DFT results

compound	case	functional	remark	solute segregation energy, referenced to a substitutional site in bulk W (negative values favour segregation) [eV]
silicon at the Σ17 (530)[001] symmetric tilt boundary of bcc W	on the most open W site of the GB, 1 solute/0.88 nm²	DFT-r2SCAN	this method missed its lab check	-0.57